Within r²SCAN+U, La4CoO8 (C2/c) (remark: has imaginary modes) is found to have a most imaginary phonon frequency of -25 cm-1, a highest phonon frequency of 697 cm-1 and a highest longitudinal phonon frequency at gamma of 675 cm-1.